| formula | system | functional | remark | result |
|---|---|---|---|---|
| Co(0001) with a terrace Cl coverage of 7.1 nm⁻² | etch step *CoCl2 + *Cl → CoCl3(g) (the Co is an adatom, and takes Cl from the terrace), 0.84 nm² supercell | r²SCAN+rVV10 | not checked against measurements; the open-shell product is less sure | energy change of reaction through to fully separated products 2.32 eV; desorption energy of the product molecule 2.48 eV; product desorption energy, starting from its lowest-energy adsorption mode found 2.81 eV |
| NH3* + I* → NH2* + HI* on the Si-terminated TiSi(210) surface (b < c < a) | - | rev-vdW-DF2 | not checked against measurements | ΔrE for separately adsorbed species 1.39 eV |
| otherwise H-covered Si(110) | reaction SiH2(g) → SiH2* (addition to dangling bonds; the Si atom bridges the two sites) at two bonded surface atoms (bare Ge and bare Ge), 1.25 nm² cell | r²SCAN+rVV10 | not checked against measurements; a structure isn't fully relaxed | reaction energy ΔE, separated reactants → product -3.02 eV |
| model native oxide of W: a-WO3, 4.1 OH nm⁻² | reaction [C2H3O2]* + Ru(tmm)(CO)3 → [C2H3O2]Ru(tmm)(CO)2* + CO (Ru(tmm)(CO)3 = tricarbonyl(trimethylenemethane)ruthenium) at a full inhibitor layer of acetic acid (bound by AcOH + OH* → C2H3O2* + H2O; 3.4 per nm²), surface cell area 1.46 nm² | r²SCAN+rVV10 | not checked against measurements; one patch of a glass that a learned potential made | ΔE, separated reactants → adsorbed products 0.78 eV; reaction energy from the separated reactants to the separated products 0.93 eV |
| the reaction Zn(C2H5)* + H* → Zn* + C2H6* on Cu(111) | - | RPBE//rev-vdW-DF2 | this method puts whole depositions too far uphill | ΔrE for separately adsorbed species -0.25 eV |
| the reaction SiH3OH* → SiH3* + OH* on Mo(321) | - | RPBE//rev-vdW-DF2 | not checked against measurements | ΔrE for separately adsorbed species -1.17 eV |
| surface reaction AlCl(ads) + H(ads) → Al(ads) + HCl(ads) on Al-terminated RuAl(100) | - | optB88-vdW//rev-vdW-DF2 | this method puts whole depositions too far uphill | ΔrE for separately adsorbed species 1.86 eV |
| reaction CH2C(O)CHCO* + O* → CHC(O)CHCO* + OH* on the Ru(10-11) surface | - | r²SCAN+rVV10//rev-vdW-DF2 | not checked against measurements | ΔrE for separately adsorbed species 0.71 eV |
| elementary step SiCl2CH3* + * → CH3* + SiCl2* on Ni(111) | - | rev-vdW-DF2 | not checked against measurements | ΔrE for separately adsorbed species 0.13 eV |
| CH3C(CH2)(CH3)NH2(a) → CH3C(CH2)CH3(a) + NH2(a), TiN(100), N/Ti termination | - | rev-vdW-DF2 | not checked against measurements | ΔrE for separately adsorbed species 0.14 eV |
| CH3CH(CH3)NH_ads → CH3CH(CH3)N_ads + H_ads on silicon-terminated CoSi2(111) | - | RPBE//rev-vdW-DF2 | not checked against measurements | ΔrE for separately adsorbed species 0.77 eV |
| decomposition of surface-bound SiHF3 to surface-bound SiF3 and hydrogen adatom on Rh(211) | - | optB88-vdW//rev-vdW-DF2 | not checked against measurements | ΔrE for separately adsorbed species -1.38 eV |
| W–OH bond cleavage in adsorbed W(OH), giving W* + OH*, on W(110) | - | r²SCAN+rVV10//rev-vdW-DF2 | this method puts whole depositions too far uphill | ΔrE for separately adsorbed species 0.10 eV |
| low-cristobalite SiO2(101) with 4.9 single silanol groups per square nanometre | reaction O-Si(OEt)3* → O-Si(OH)(OEt)2* + CH2=CH2 (alkene elimination; following O-H* + Si(OEt)4 → O-Si(OEt)3* + EtOH; the grafted Si is bonded to one O of the surface), 1.63 nm² supercell | ωB97M-V//r²SCAN+rVV10 with a CCSD(T) cluster correction | not checked against measurements | net reaction energy to the desorbed, separated products 0.92 eV; reaction energy ΔE before by-product desorption, products adsorbed 0.60 eV; desorption energy E_des (gaseous product) 0.33 eV |
| otherwise clean Ge(001)-2×1 | reaction BH2* → BH* + H* (decomposition of an adsorbed fragment; the group's H moves to a surface Ge atom that is three or more bonds from its site, and its B atom bonds to a surface Ge atom that is two bonds from its site) at the two atoms of one dimer (Ge-BH2 and Ge-H), 2.56 nm² cell | HSE06-D3(BJ)//r²SCAN+rVV10 | not checked against measurements; a state with two lone dangling bonds may have a lower, spin-polarized form; the surface rearranged as it relaxed | reaction energy (ΔE_rxn) 0.67 eV |
| fluorinated α-Al2O3(0001), with 15.3 F per nm² | ligand transfer F* + Hacac → acac* + HF, which hands acac to a top Al atom (originally bonded to 3 O and 3 F), 1.37 nm² cell | RPBE//r²SCAN+rVV10 | not checked against measurements; a surface atom is also pulled from its site; the product has a lower form | reaction energy from the separated reactants to the separated products 2.31 eV; desorption energy of the product molecule 0.31 eV |
| RhF6* + AlH2* → RhF5* + AlH2F* on RhAl(110) (Al/Rh termination) | - | RPBE//rev-vdW-DF2 | this method puts whole depositions too far uphill | ΔrE for separately adsorbed species -4.48 eV |
| reaction Ru(chd)(CO)2* → Ru(chd)(CO)* + CO* on Ru/Si-terminated CsCl-type RuSi(110) | chd: 1,3-cyclohexadiene | r²SCAN+rVV10//rev-vdW-DF2 | this method puts whole depositions too far uphill | ΔrE for separately adsorbed species -0.45 eV |
| glassy ZrSiO4 | reaction Si-O + H2O → Si-OH + H-O of one molecule with one Si-O bond, at one 1.67 Å bond chosen for a low-energy saddle point, where the Si under attack has 4 O neighbours and the leaving O has 1 Si and 2 Zr, its other bonds lying at 98° and 105° to this one | r²SCAN on r²SCAN+rVV10 geometries | the same calculation in r2SCAN+rVV10 missed its lab check on reaction energies; a learned potential made the glass; the search is unsure in glasses with a metal | ΔE_rxn (vs. free molecule + empty glass, negative = favourable) -0.38 eV |
| decomposition of surface-bound NHNH to surface-bound NHN and hydrogen adatom on Ir(111) | - | r²SCAN+rVV10//rev-vdW-DF2 | not checked against measurements | ΔrE for separately adsorbed species -0.12 eV |
| reaction SiI* + H* → HI* + Si* on Si-terminated hexagonal MoSi2(10-11) | - | rev-vdW-DF2 | not checked against measurements | ΔrE for separately adsorbed species 1.35 eV |
| CH3_ads → CH2_ads + H_ads on aluminum-terminated Al3Ta(110) | - | RPBE//rev-vdW-DF2 | not checked against measurements | ΔrE for separately adsorbed species 0.72 eV |
| the reaction Ti(CH3)2Cp2* → Ti(cyclo[CCHCHCHCH])(CH3)2(Cp)* + H* on Si-terminated C49-TiSi2(021) (axes a < c < b) | - | optB88-vdW//rev-vdW-DF2 | this method puts whole depositions too far uphill | ΔrE for separately adsorbed species -0.15 eV |
| H-terminated Si(100)-(2×1), one H per surface dimer atom | reaction Si-H* + Hf(MeCp)2Me(OMe) → Si-Hf(MeCp)2(OMe)* + CH4 (Hf(MeCp)2Me(OMe) = methoxo(methyl)bis(methylcyclopentadienyl)hafnium), surface cell area 1.18 nm² | ωB97M-V//r²SCAN+rVV10 | not checked against measurements; the gaseous product is hardly bound there | ΔE, separated reactants → adsorbed products -0.82 eV |
| amorphous Si36F8O68 representing fluorosilicate glass (SiOF) with 7 at.% F | reaction Si-O + HF → Si-F + H-O of one molecule with one Si-O bond, cleavage of one 1.62 Å bond selected for a low-lying TS, attacked Si coordinated to 1 F and 3 O, departing O to 2 Si, bond angle 122° at that O | rev-vdW-DF2 on r²SCAN+rVV10 geometries | the same calculation in r2SCAN+rVV10 missed its lab check on reaction energies; the glass is a bond-switching model; the attacked bond doesn't fully break | ΔE_rxn (vs. free molecule + empty glass, negative = favourable) -0.14 eV |
| a-SiN:H ([H] = 20 at.%, cell composition Si44N62H26) | reaction Si-N + HF → Si-F + H-N of one molecule with one Si-N bond, avg. over 3 typical bond sites | PBE0-D3(BJ) on r²SCAN+rVV10 geometries | the same calculation in r2SCAN+rVV10 missed its lab check on reaction energies; the glass is a bond-switching model; many such bonds gave no path; at some sites the attacked bond doesn't fully break | ΔE_rxn (vs. free molecule + empty glass, negative = favourable) 0.44 eV |
| amorphous HfO2 | reaction Hf-O + H2O → Hf-OH + H-O of one molecule with one Hf-O bond, at one 2.48 Å bond picked as typical, with the attacked Hf bonded to 7 O, and the leaving O to 3 Hf at angles of 96° and 138° to the bond | rev-vdW-DF2 on r²SCAN+rVV10 geometries | the same calculation in r2SCAN+rVV10 missed its lab check on reaction energies; a learned potential made the glass; other bonds change too; the search is unsure in glasses with a metal; includes a lasting rearrangement of the glass; the search may have missed a lower form | ΔE_rxn (vs. free molecule + empty glass, negative = favourable) 0.10 eV |
| decomposition of chemisorbed or physisorbed CH2CHCC to surface-bound CHCHCC and H on Al/Ir-terminated IrAl(110) | - | RPBE//rev-vdW-DF2 | not checked against measurements | ΔrE for separately adsorbed species -0.32 eV |
| α-AlF3(01-12) with an added AlF3 monomer | ligand transfer F* + SiCl4 → Cl* + SiFCl3, which hands Cl to the added Al atom (originally bonded to 5 F; already with 2 Cl in place of as many F), 1.92 nm² supercell | r²SCAN+rVV10 | not checked against measurements; a state may be metastable | net reaction energy including product desorption, relative to the separated reactants, for the lowest-energy surface form found -0.10 eV |
| SiCl2CH3* dissociation to SiClCH3* + Cl* on Si-terminated PtSi(011) (cell axes ordered b < a < c) | - | r²SCAN+rVV10//rev-vdW-DF2 | not checked against measurements | ΔrE for separately adsorbed species -0.22 eV |
| the reaction CH2NH* → CHNH* + H* on Co/Si-terminated CoSi(100) | - | rev-vdW-DF2 | not checked against measurements | ΔrE for separately adsorbed species 0.53 eV |
| amorphous CaMgSi2O6 | reaction Si-O + H2O → Si-OH + H-O of one molecule with one Si-O bond, mean over 3 typical bonds | rev-vdW-DF2 on r²SCAN+rVV10 geometries | the same calculation in r2SCAN+rVV10 missed its lab check on reaction energies; a learned potential made the glass; the search is unsure in glasses with a metal; at some sites the attacked bond doesn't fully break; at some sites it includes a lasting rearrangement of the glass | ΔE_rxn (vs. free molecule + empty glass, negative = favourable) 0.42 eV |